DFT results

Task: estimate the PBEsol on r2SCAN geometries result for solute La atoms in Al1 Rh1 (space group Pm-3m, #221) (element-rich limits at μ$_i$ = μ$_i$(pure element) or where a vacancy formation energy reaches zero, other compounds neglected) (remark: the same calculation in r2SCAN missed its lab check; this route is in doubt).
Answer: activation energy for Al-vacancy-mediated diffusion at equilibrium under Rh-rich conditions, referenced to the most stable site 1.70 eV and activation energy for Al-vacancy-mediated diffusion at equilibrium under Al-rich conditions, referenced to the most stable site 3.63 eV

Q: What does optB86b-vdW on r2SCAN geometries give for dissolved Fe in Ni2Al3 (space group P-3m1) (rich limits set by the pure elements or spontaneous vacancies, ignoring other compounds) (remark: the same calculation in r2SCAN missed its lab check)?
A: The activation energy for Al-vacancy-mediated diffusion at equilibrium under Ni-rich conditions, referenced to the most stable site is 2.76 eV and the activation energy for Al-vacancy-mediated diffusion at equilibrium under Al-rich conditions, referenced to the most stable site is 6.08 eV.